Simulation summary

FeCo2 (space group Cmmm) by DFT (r2SCAN) => interband ε2 (0.5 eV) 43, interband ε2 (0.75 eV) 23, interband ε2 (1 eV) 16, interband ε2 (1.25 eV) 9.9, interband ε2 (1.5 eV) 10, interband ε2 (2 eV) 17
HoNiGa4 (space group Cmcm) by DFT (r2SCAN) => interband ε2 (3 eV) 19, interband ε2 (5 eV) 8.0
In7Sn5 (space group Pmm2) by DFT (r2SCAN) => interband ε2 (3 eV) 6.1, interband ε2 (5 eV) 1.2
Pd3PtCu4 (space group P4/mmm) by DFT (r2SCAN) => interband ε2 (0.5 eV) 36, interband ε2 (0.75 eV) 33, interband ε2 (1 eV) 31, interband ε2 (1.25 eV) 26, interband ε2 (1.5 eV) 21, interband ε2 (2 eV) 15
VW (space group Imma) by DFT (r2SCAN) => interband ε2 (0.5 eV) 81, interband ε2 (0.75 eV) 51, interband ε2 (1 eV) 36, interband ε2 (1.25 eV) 30, interband ε2 (1.5 eV) 28, interband ε2 (2 eV) 24
Sr4Pd3Zn (space group Pmm2) by DFT (r2SCAN) => interband ε2 (0.5 eV) 51, interband ε2 (0.75 eV) 30, interband ε2 (1 eV) 18, interband ε2 (1.25 eV) 15, interband ε2 (1.5 eV) 14, interband ε2 (2 eV) 11
CoRhCuGe (space group F-43m) by DFT (r2SCAN) => interband ε2 (0.5 eV) 52, interband ε2 (0.75 eV) 52, interband ε2 (1 eV) 51, interband ε2 (1.25 eV) 32, interband ε2 (1.5 eV) 22, interband ε2 (2 eV) 16
RbCd4As3 (space group R-3m) by r2SCAN+rVV10 => interband ε2 (0.5 eV) 1.4, interband ε2 (0.75 eV) 1.9, interband ε2 (1 eV) 3.0, interband ε2 (1.25 eV) 4.6, interband ε2 (1.5 eV) 7.9, interband ε2 (2 eV) 7.9
SrPtCu (space group Imma) by DFT (r2SCAN) => interband ε2 (0.5 eV) 25, interband ε2 (0.75 eV) 36, interband ε2 (1 eV) 53, interband ε2 (1.25 eV) 38, interband ε2 (1.5 eV) 24, interband ε2 (2 eV) 18
La2IrCuSn4 (space group Amm2) by DFT (r2SCAN) => interband ε2 (3 eV) 14, interband ε2 (5 eV) 9.0
Sc4CuAl12 (space group Im-3m) by DFT (r2SCAN) => interband ε2 (3 eV) 20, interband ε2 (5 eV) 9.9
Pt2SbS6 (space group C2/m) by r2SCAN+rVV10 => interband ε2 (0.5 eV) 6.3, interband ε2 (0.75 eV) 5.5, interband ε2 (1 eV) 4.5, interband ε2 (1.25 eV) 2.5, interband ε2 (1.5 eV) 2.8, interband ε2 (2 eV) 5.7
La3Ru8B6 (space group Fmmm) by DFT (r2SCAN) => interband ε2 (3 eV) 16, interband ε2 (5 eV) 8.7
Pt (space group R-3m) by DFT (r2SCAN) => interband ε2 (3 eV) 11, interband ε2 (5 eV) 4.8
Pd3Cu2Au3 (space group Immm) by DFT (r2SCAN) => interband ε2 (0.5 eV) 37, interband ε2 (0.75 eV) 63, interband ε2 (1 eV) 35, interband ε2 (1.25 eV) 25, interband ε2 (1.5 eV) 21, interband ε2 (2 eV) 15
ScVB4 (space group P6/mmm) by DFT (r2SCAN) => interband ε2 (3 eV) 13, interband ε2 (5 eV) 8.9
Ti3Pt3Al2 (space group P63/mcm) by DFT (r2SCAN) => interband ε2 (3 eV) 14, interband ε2 (5 eV) 12
Y2RhAu (space group P4/mmm) by DFT (r2SCAN) => interband ε2 (0.5 eV) 26, interband ε2 (0.75 eV) 28, interband ε2 (1 eV) 18, interband ε2 (1.25 eV) 8.7, interband ε2 (1.5 eV) 9.0, interband ε2 (2 eV) 6.5
CaRh2As2 (space group P4/nmm) by DFT (r2SCAN) => interband ε2 (0.5 eV) 65, interband ε2 (0.75 eV) 48, interband ε2 (1 eV) 30, interband ε2 (1.25 eV) 24, interband ε2 (1.5 eV) 25, interband ε2 (2 eV) 11
YSc2Ga9 (space group P4/mmm) by DFT (r2SCAN) => interband ε2 (0.5 eV) 53, interband ε2 (0.75 eV) 20, interband ε2 (1 eV) 16, interband ε2 (1.25 eV) 33, interband ε2 (1.5 eV) 44, interband ε2 (2 eV) 36
Sr2AuGa3 (space group P-6m2) by DFT (r2SCAN) => interband ε2 (3 eV) 5.4, interband ε2 (5 eV) 6.0
NbCu2 (space group P6/mmm) by DFT (r2SCAN) => interband ε2 (3 eV) 12, interband ε2 (5 eV) 7.9
Pt5InTe (space group P4/mmm) by DFT (r2SCAN) => interband ε2 (3 eV) 13, interband ε2 (5 eV) 6.6
NiPd5Zn6 (space group Cmmm) by DFT (r2SCAN) => interband ε2 (3 eV) 8.7, interband ε2 (5 eV) 7.2
Cu2Ni3Se8 (space group C2/m) by DFT (r2SCAN) => interband ε2 (0.5 eV) 66, interband ε2 (0.75 eV) 49, interband ε2 (1 eV) 39, interband ε2 (1.25 eV) 28, interband ε2 (1.5 eV) 23, interband ε2 (2 eV) 19
Pt2Si (space group P-62m) by DFT (r2SCAN) => interband ε2 (0.5 eV) 17, interband ε2 (0.75 eV) 9.3, interband ε2 (1 eV) 4.5, interband ε2 (1.25 eV) 15, interband ε2 (1.5 eV) 26, interband ε2 (2 eV) 30
MgAg8Al2 (space group C2/m) by DFT (r2SCAN) => interband ε2 (0.5 eV) 80, interband ε2 (0.75 eV) 44, interband ε2 (1 eV) 30, interband ε2 (1.25 eV) 20, interband ε2 (1.5 eV) 12, interband ε2 (2 eV) 8.6
LaMgRh2Si2 (space group P-3m1) by DFT (r2SCAN) => interband ε2 (0.5 eV) 24, interband ε2 (0.75 eV) 31, interband ε2 (1 eV) 19, interband ε2 (1.25 eV) 9.6, interband ε2 (1.5 eV) 11, interband ε2 (2 eV) 15
AgGa (space group Pmmn) by DFT (r2SCAN) => interband ε2 (0.5 eV) 55, interband ε2 (0.75 eV) 60, interband ε2 (1 eV) 64, interband ε2 (1.25 eV) 58, interband ε2 (1.5 eV) 47, interband ε2 (2 eV) 20
Ca2CoZnC (space group P4/mmm) by DFT (r2SCAN) => interband ε2 (0.5 eV) 32, interband ε2 (0.75 eV) 25, interband ε2 (1 eV) 23, interband ε2 (1.25 eV) 20, interband ε2 (1.5 eV) 12, interband ε2 (2 eV) 16
Pa2RhC2 (space group I4/mmm) by DFT (r2SCAN) => interband ε2 (3 eV) 19, interband ε2 (5 eV) 9.4
Ca3Pd2Ag2 (space group Cmmm) by DFT (r2SCAN) => interband ε2 (3 eV) 5.6, interband ε2 (5 eV) 4.0